Simulation summary

Within DFT-PBEsol, LiScNiSi (F-43m) (+2.4% biaxial strain in the (001) plane, other dimensions held) is found to have a lowest optical phonon at the zone centre (negative if imaginary) of 193.5 cm⁻¹.
Li$_2$LaGaO$_4$ (I$\bar{4}$2m, tetragonal) was studied in HSEsol, where its lowest optical phonon at the zone centre (negative if imaginary) equals 173.1 cm⁻¹.
Within PET-OMAD-S (machine-learned potential), ordered Ga$_{0.5}$Al$_{0.5}$P (R$\bar{3}$m, rhombohedral) (+1% isotropic strain within the (0001) plane) is found to have a lowest optical phonon at the zone centre (negative if imaginary) of 53.73 cm⁻¹.
Zr2VC (P-6m2) was studied in SevenNet-0 (machine-learned potential), where its lowest optical phonon at the zone centre (negative if imaginary) equals 27.00 cm⁻¹.
BaSrBeAs$_2$ (Cmc2$_1$, orthorhombic) was studied in PET-OMat-S (machine-learned potential), where its lowest optical phonon at the zone centre (negative if imaginary) equals 43.69 cm⁻¹.
TaV$_2$C$_2$ (R$\bar{3}$m, rhombohedral) was studied in MACE-MPA-0 (machine-learned potential), where its lowest optical phonon at the zone centre (negative if imaginary) equals 139.6 cm⁻¹.
Within DFT-PBEsol, PdNiSn$_4$ (P4/mmm, tetragonal) (at 4 GPa) is found to have a lowest optical phonon at the zone centre (negative if imaginary) of 79.16 cm⁻¹.
Ga2Mn2YC (P4/mmm, no. 123) was studied in DFT-PBEsol, where its lowest optical phonon at the zone centre (negative if imaginary) equals 139.1 cm⁻¹.
2H-indium arsenide (uniaxial [0001] strain of -0.8%) was studied in GFN1-xTB (tight binding), where its lowest optical phonon at the zone centre (negative if imaginary) equals 10.87 cm⁻¹.
TaO (tantalum monoxide) (R$\bar{3}$m, rhombohedral) (at 4 GPa) was studied in MACE-MPA-0 (machine-learned potential), where its lowest optical phonon at the zone centre (negative if imaginary) equals 224.4 cm⁻¹.
Within DFT-PBEsol, In$_3$Ga$_2$P$_2$Sb$_3$ (C2, monoclinic) ((010)-plane biaxial strain: +1.6%, cell clamped out of plane) is found to have a lowest optical phonon at the zone centre (negative if imaginary) of 57.89 cm⁻¹.
K$_2$PtAs$_2$ (Cmcm, orthorhombic) was studied in optPBE-vdW, where its lowest optical phonon at the zone centre (negative if imaginary) equals 13.36 cm⁻¹.
Within DFT-PBEsol, pyrochlore Lu2Ti2O7 (Fd-3m) (+0.5% uniaxial strain along [001]) is found to have a lowest optical phonon at the zone centre (negative if imaginary) of -32.24 cm⁻¹, a mean electronic relative permittivity of 6.093, a long-wavelength refractive index (mean over directions) of 2.468 and a birefringence (extraordinary less ordinary index) of 0.006.
Within DFT-PBEsol, Au$_2$HgSiS$_3$Se (Cm, monoclinic) (remark: doubtful: it relaxed to a cell whose proportions differ from the given one's by over 8%) is found to have a lowest optical phonon at the zone centre (negative if imaginary) of 15.53 cm⁻¹.
TaNi$_2$As$_2$ (P$\bar{3}$m1, trigonal) was studied in DFT-PBEsol, where its lowest optical phonon at the zone centre (negative if imaginary) equals 92.14 cm⁻¹.
B20 nickel monosilicide was studied in DFT-r2SCAN, where its lowest optical phonon at the zone centre (negative if imaginary) equals 120.4 cm⁻¹.
Within HISS, ScMoV4 (F-43m) is found to have a lowest optical phonon at the zone centre (negative if imaginary) of -211.6 cm⁻¹.
Mg$_3$AlN$_3$ (P4/mmm, tetragonal) was studied in SevenNet-0 (machine-learned potential), where its lowest optical phonon at the zone centre (negative if imaginary) equals 124.0 cm⁻¹.
Within DFT-PBEsol, ZrIr$_2$Pd (P4/mmm, tetragonal) is found to have a lowest optical phonon at the zone centre (negative if imaginary) of 128.9 cm⁻¹, a resistivity from phonons at 300 K (in the basal plane) of 9.961 μΩ cm, a resistivity from phonons at 300 K (along c) of 11.76 μΩ cm, an electron-phonon coupling constant λ of 0.285 and an electrons' mean free path at 300 K of 10.33 nm.
Within DFT-r2SCAN, Ba$_2$CaSe$_3$ (P$\bar{3}$m1, trigonal) is found to have a lowest optical phonon at the zone centre (negative if imaginary) of 62.93 cm⁻¹, a mean lattice thermal conductivity at 300 K of 3.541 W/(m K), a lattice thermal conductivity across the c axis at 300 K of 3.582 W/(m K), a lattice thermal conductivity along the c axis at 300 K of 3.459 W/(m K) and a mean lattice thermal conductivity at 300 K with a single isotope of each element of 3.613 W/(m K).
Within rVV10, Se (C2/m) (at 2 GPa) is found to have a lowest optical phonon at the zone centre (negative if imaginary) of 23.18 cm⁻¹.
Be$_2$CdZn$_2$S$_5$ (R3m, rhombohedral) (at 8 GPa) was studied in DFT-r2SCAN, where its lowest optical phonon at the zone centre (negative if imaginary) equals 35.93 cm⁻¹, its mean electronic relative permittivity equals 5.414, its long-wavelength refractive index (mean over directions) equals 2.327 and its birefringence (extraordinary less ordinary index) equals 0.088.
Rb2NaIrO6 (Fm-3m) was studied in DFT-PBEsol, where its lowest optical phonon at the zone centre (negative if imaginary) equals 88.49 cm⁻¹, its refractive index at 589 nm equals 1.919 and its refractive index at 193 nm equals 2.371.
Within DFT-r2SCAN, SrCu$_2$O$_2$ (I4$_1$/amd, tetragonal) (uniaxial [001] strain of -1%) is found to have a lowest optical phonon at the zone centre (negative if imaginary) of 56.58 cm⁻¹, a mean electronic relative permittivity of 5.571, a long-wavelength refractive index (mean over directions) of 2.360 and a birefringence (extraordinary less ordinary index) of -0.060.
Within DFT-PBEsol, CaPtAs$_2$O$_8$ (C2/m, monoclinic) (-1% isotropic strain within the (001) plane) is found to have a lowest optical phonon at the zone centre (negative if imaginary) of 41.49 cm⁻¹, a mean electronic relative permittivity of 4.297 and a long-wavelength refractive index (mean over directions) of 2.073.
Within DFT-HSE06, Zr$_2$Tl (I4/mmm, tetragonal) is found to have a lowest optical phonon at the zone centre (negative if imaginary) of 115.4 cm⁻¹.
Within DFT-PBEsol, Ga$_3$P$_2$Sb (Cm, monoclinic) is found to have a lowest optical phonon at the zone centre (negative if imaginary) of 44.86 cm⁻¹.
Ra$_2$LaBiO$_6$ (C2/m, monoclinic) was studied in DFT-r2SCAN, where its lowest optical phonon at the zone centre (negative if imaginary) equals 34.71 cm⁻¹, its mean electronic relative permittivity equals 4.500 and its long-wavelength refractive index (mean over directions) equals 2.121.
HfPt$_2$Se$_5$Te (P3m1, trigonal) (-0.8% isotropic strain within the (0001) plane) was studied in rVV10, where its lowest optical phonon at the zone centre (negative if imaginary) equals 20.80 cm⁻¹.
Within DFT-r2SCAN, Ga$_2$AlSb$_3$ (Pmm2, orthorhombic) is found to have a lowest optical phonon at the zone centre (negative if imaginary) of 45.26 cm⁻¹, a mean lattice thermal conductivity at 300 K of 37.98 W/(m K) and a mean lattice thermal conductivity at 300 K with a single isotope of each element of 38.74 W/(m K).
ZrV$_4$W (F$\bar{4}$3m, cubic) (at 9 GPa) was studied in DFT-r2SCAN, where its lowest optical phonon at the zone centre (negative if imaginary) equals 162.6 cm⁻¹.
Within MACE-MPA-0 (machine-learned potential), Sn$_2$ZnO$_3$ (C2/m, monoclinic) is found to have a lowest optical phonon at the zone centre (negative if imaginary) of -111.6 cm⁻¹.